Computed values

| compound | symmetry | system | theory | remark | result |
|---|---|---|---|---|---|
| (Ca, Si)-codoped w-Al$_{0.67}$Sc$_{0.33}$N with Ca on 8.33% and Si on 8.33% of cation sites | - | stress-free, one quasi-random Al24Sc16Si4Ca4N48 cell, lowest unconstrained path found for polarization reversal in 48 formula units | r²SCAN | not checked against measurements | ferroelectric switching barrier 57.5 meV per formula unit |
| monoclinic gallia | - | Cl-Be pair (Cl$_\text{O}$–Be$_\text{Ga}$), charge +2, at a 4-fold site of Ga and a 3-fold site of O, C1 symmetry, atom: the defect's Be, with 3 O and 1 Cl as neighbours | r²SCAN | the ground state's spin is unsure | Einstein frequency along the stiffest axis (all other atoms fixed) 778 1/cm; middle principal Einstein frequency of the atom with the rest of the lattice held fixed 722 1/cm; lowest vibrational wavenumber from the single-atom partial Hessian (all other atoms frozen) 451 1/cm |
| PtAl$_2$ (platinum dialuminide) | Fm$\bar{3}$m, cubic | vacancy-mediated Cu diffusion, on Al's site, paired with a vacancy of Al | optB86b-vdW on r2SCAN geometries | the same calculation in r2SCAN missed its lab check | activation energy of diffusion at a fixed vacancy concentration 0.86 eV |
| bilayer of BiTeBr (Te-Bi-Br from the bottom) in AbC BcA stacking | - | sites lettered from the bottom, anions in capitals | HSE06 on r2SCAN+rVV10 geometries | not checked against measurements | calculated band gap E$_g$ 1.46 eV |
| monoclinic HfO2 | P21/c | Ca on Hf's site next to N on O's site, in its lowest form at each charge | DD-r2SCAN | the supercell may bias an open shell's anisotropy; not checked against measurements | slope of the defect formation energy versus biaxial strain in the (001) plane (tensile positive) for charge state 0 -170 meV/%; ∂E$_{form}$/∂ε for [100] uniaxial loading with free lateral relaxation, tensile strain positive, charge 0 -61 meV/% |
| SiO$_2$(101) (α-cristobalite, 4.9 single silanols/nm²) | - | band of the O-H stretch of weakly hydrogen-bonded OH bonded to Hf and Si (one mode per cell) at the reacting site after the step B-O-H* + Hf(NMe2)4 → B-O-Hf(NMe2)3* + HNMe2 (earlier: BCl3 binds at O-H and loses Cl as HCl, then H2O replaces the grafted group's Cl with OH, releasing HCl (twice)), 1.6 nm² cell | rev-vdW-DF2 | the product may have lower forms | mean internuclear distance r of the bonds taking part in the stretch 0.985 angstrom |
| 0.25 ML O(hcp)/Ru(0001)-(2×2) | - | C atom (bonded to H and 2 C) of intact adsorbed 2,2,6,6-tetramethyl-3,5-heptanedione (enol), coverage 0.57 per nm² | r2SCAN ΔSCF on r2SCAN+rVV10 geometries | its lab check passed, but had no case like this | C 1s BE (vs. E$_F$, one-point calibration to experiment) 284.17 eV |
| rutile TiO$_2$ with 3 Ti replaced by Sb and 1 by Li in a supercell of 16 formula units | - | lowest arrangement found, stress-free, space group C2, the ideal rutile cell's axes a ≤ b | GGA-PBEsol | the same calculation in PBEsol on the r2SCAN+rVV10 structure missed its lab check; the rutile cell can't hold a distortion that may lower it; its symmetry isn't settled | aa component of the electronic dielectric tensor 6.09; b-axis optical permittivity 6.15; ε$_∞$ along c 7.22 |
| single Ag atom adsorbed at a close-packed step of Au(100) | - | - | transition-state theory on PBEsol with r2SCAN+rVV10's prefactor | the same calculation in r2SCAN+rVV10 missed its lab check on barriers; the prefactor is assumed, and may be tenfold off | interlayer mass-transport rate per path, exchange mechanism, downward, at 25 °C 15 s⁻¹; interlayer mass-transport rate per path, exchange mechanism, downward, at 100 °C 2700 s⁻¹; interlayer mass-transport rate per path, exchange mechanism, downward, at 250 °C 1e+06 s⁻¹; interlayer mass-transport rate per path, exchange mechanism, downward, at 400 °C 2.8e+07 s⁻¹ |
| adsorbate-free Ti(0001) | - | C atom (in C4H10NSi; bonded to 3 H and N; one of 2 alike) of reacted SiMe2(NMe2)2 (split into C4H10NSi (on Ti), 2 × H (on Ti) and C2H6N (on Ti)), coverage 0.84 per nm² | RPBE ΔSCF on r2SCAN+rVV10 geometries | not checked against measurements; other products may be lower; the hole is probably overscreened in this small cell; a charge-transfer final state, so the main line may lie higher | vacuum-referenced C 1s binding-energy shift (work function of the adsorbate-free surface added) vs. gas-phase SiMe2(NMe2)2 (C bonded to 3 H and N) -0.59 eV |
| reaction NH3* + O* → NH2* + OH* on Ir(111) precovered with 6.8 CN per nm² | - | 1.03 nm² cell | r2SCAN+rVV10//rev-vdW-DF2 | not checked against measurements; the layer rearranges into a higher form than its reference, and a lower one may exist; the search may have missed a lower arrangement of the layer | reaction energy at infinite separation of the adsorbed species 0.82 eV |
| a-In–Ga–Zn–O with cation ratio In:Ga:Zn = 3:2:1 | - | In atom (bonded to 5 O; to 6 O without the defect; 2.07 Å from the defect) at an O vacancy (charge 0; the missing O was bonded to 4 In; nearest metals In at 1.7 Å, In at 2.1 Å, In at 2.1 Å, In at 2.3 Å and Ga at 3.3 Å) | r²SCAN | not checked against measurements; a learned potential made the glass; with the core hole its sign may differ | initial-state contribution to the In 1s binding energy shift from the average over In atoms in the defect-free film 0.46 eV; initial-state In 1s core-level shift (CLS) from the same atom's binding energy in the pristine structure 0.44 eV |
| a-In–Ga–Zn–O with cation ratio In:Ga:Zn = 5:1:6 | - | Zn atom (bonded to 4 O; 3.09 Å from the defect) at an O vacancy holding one H (charge +1; as H on metal; the missing O was bonded to 1 In and 2 Zn; nearest metals Zn at 1.9 Å, Zn at 2.0 Å, In at 2.3 Å, Zn at 2.8 Å and Zn at 3.1 Å) | r²SCAN | not checked against measurements; a learned potential made the glass; includes a lasting rearrangement of the glass; without the cell's charged background, about 0.2 eV higher per unit of positive charge; with the core hole its sign may differ | initial-state contribution to the Zn 1s binding energy shift from the average over Zn atoms in the defect-free film 0.20 eV; initial-state Zn 1s core-level shift (CLS) from the same atom's binding energy in the pristine structure -0.07 eV |
| gaseous Si(NMe2)(OH) | - | name: (dimethylamido)(hydroxo)silicon | G0W0@ωB97X-D3(BJ)//ωB97X-D3(BJ) | not checked against measurements | negative of the energy of occupied level 12 relative to vacuum, counted from the highest, degenerate levels grouped 20.9 eV; negative of the energy of occupied level 13 relative to vacuum, counted from the highest, degenerate levels grouped 23.1 eV; negative of the energy of occupied level 14 relative to vacuum, counted from the highest, degenerate levels grouped 27.9 eV; negative of the energy of occupied level 15 relative to vacuum, counted from the highest, degenerate levels grouped 31.1 eV |
| a-In–Ga–Zn–O with cation ratio In:Ga:Zn = 5:1:3 | - | In atom (bonded to 5 O at 2.08 to 2.32 Å) (the higher in coupling of 2 such), defect-free, quenched sample 6 | LAK on r2SCAN geometries | such values missed their lab check, which had only other elements; a learned potential made the glass | ¹¹⁵In NQCC (C_Q) 287 MHz |
| intermediate state in Ga-N bond cleavage by F⁻(aq) in GaN modeled as the cluster Ga(OH)F(H$_2$O)-NHGa(OH)$_2$(H$_2$O) | - | 3 further explicit waters, etchant at 1 mol/L, a path on which the metal first binds the new group; at this point: with the bond whole and a new group other than water on the metal | ωB97M-V/SMD//B3LYP-D4 | - | Ga(central)–N(leaving) Wiberg index 0.55; net atomic charge of the gallium centre from intrinsic atomic orbitals 1.44 e; IAO charge q(N) of the leaving atom -0.96 e |
| gas-phase ligand exchange Cu(iPr-amd) + SiCl4 → CuCl + SiCl3N(C(CH3)(NCH(CH3)2))(CH(CH3)2) | - | iPr-amd: N,N'-diisopropylacetamidinate | PBE0-D3(BJ)//ωB97X-D3(BJ) | not checked against measurements | enthalpy of reaction at 298 K -63.7 kJ/mol |
| vacancy-compensated Ge-doped rocksalt ZnO (Ge on 4.17% and vacancies on 4.17% of all cation sites) | - | stress-free, one quasi-random Zn44Ge2O48 cell | GGA-PBEsol | the same calculation in r2SCAN+rVV10 missed its lab check | ΔE relative to wurtzite 153.8 meV per formula unit |
| amorphous InGaZnO4 (cooled at 270 K/ps) | - | Ga atom (neighbours O at 1.83, 1.85, 1.85 and 1.87 Å; nearest metal Ga at 3.02 Å; 2.35 Å from the defect) at interstitial H (charge +1; as a hydroxyl; nearest metals Ga at 2.4 Å, Zn at 2.5 Å, Ga at 3.2 Å, Ga at 3.3 Å and In at 3.4 Å) | r²SCAN | such values missed their lab check; a learned potential made the glass | ⁷¹Ga quadrupole coupling constant (C_Q) -13.0 MHz; EFG asymmetry parameter η 0.78 |
| Ta$_5$N$_6$ | P6$_3$/mcm, hexagonal | C at a vacancy trap on the Ta sublattice, the lowest of the inequivalent Ta sites, C next to 1 N, host N/Ta displaced off the lattice sites, including the vacancy's formation, C taken from CH4 with release of H2, removed Ta referred to the pure element | r2SCAN+rVV10 on rescaled r2SCAN geometries | not checked against measurements; the real crystal is probably full of vacancies, unlike this ideal one; a site further from the vacancy may bind it more | heat of solution without zero-point correction 5.27 eV; energy of dissolution (r2SCAN ZPVE included) 4.75 eV |
| adsorbate-free Cu(111) | - | C atom (bonded to O and Co, and to Cu of the surface; one of 4 alike) of intact adsorbed dicobalt hexacarbonyl tert-butylacetylene, coverage 0.67 per nm² | RPBE ΔSCF on r2SCAN+rVV10 geometries | not checked against measurements; partly dissociated, with a bond stretched by over 18% | core-level C 1s binding-energy shift (relative to C bonded to O and Co in gaseous CCTBA, a mean over 6 such atoms, after adding the adsorbate-free surface's work function) -2.48 eV |
| α-quartz germanium oxide | P3$_1$21, trigonal | Y-P pair (Y$_\text{Ge}$–P$_\text{Ge}$), charge 0, C1 symmetry, local vibrational mode: the highest of 9, mainly a stretch of O-P | r²SCAN | its lab check passed, but had no case like this | change in harmonic vibrational frequency on ¹⁸O labelling of one ¹⁶O lying 1.49 Å from the P of the defect -35.9 1/cm |
| CO adsorbed on Si-terminated ZrSi2(021) (axes c < a < b) | - | - | RPBE//rev-vdW-DF2 | the same calculation in rev-vdW-DF2 missed its lab check | E$_{ad}$ (negative = bound) -0.70 eV; E$_{form}$ (ref. CH$_4$(g), H$_2$O(g), H$_2$(g)) 2.02 eV |
| clean Al$_{0.5}$Ga$_{0.5}$N(10$\bar{1}$0) surface | - | reaction Ga(CH3)3(g) → Ga(CH3)2* + CH3* (dissociative adsorption; Ga(CH3)2 goes to the N atom and CH3 to the Ga atom) at two bonded surface atoms (bare Ga and bare N), 1.27 nm² cell | r2SCAN+rVV10 | this method missed its lab check on barriers; no saddle was found; one random arrangement of the alloy; the barrier from the intact adsorbed state is unknown | forward barrier from the beginning of the reaction path 0.00 eV |